First-principles data

free-standing (010) slab of monoclinic (P21/c) HfO₂ with 2 cation layers, unpassivated | one-shot HSE06 on r2SCAN+rVV10 orbitals and geometries (remark: this method missed its lab check; it may have no barrier to the lower form; only metastable; the k-mesh can miss a band edge) | ionisation energy (from the bulk band edge, mean of both faces) 8.14 eV
free-standing (010) slab of monoclinic (P21/c) ZrO₂ with 6 cation layers, surface oxygen replaced by chlorine (2 Cl per O), 1 O exchanged per side per 27 Å² | HSE06 on r2SCAN+rVV10 geometries (remark: not checked against measurements; the k-mesh can miss a band edge) | ionisation energy (mean of both faces) 8.54 eV | electron affinity (mean of both faces) 4.12 eV | calculated band gap (counting any surface states) 4.42 eV
free-standing (111) slab of monoclinic (P21/c) Hf₀.₅Zr₀.₅O₂ with 2 cation layers, interleaved Hf and Zr atomic planes, adsorbate-free | r2SCAN+rVV10 (remark: the same calculation in HSE06 missed its lab check; the k-mesh can miss a band edge) | ionisation energy (from the bulk band edge, mean of both faces) 7.26 eV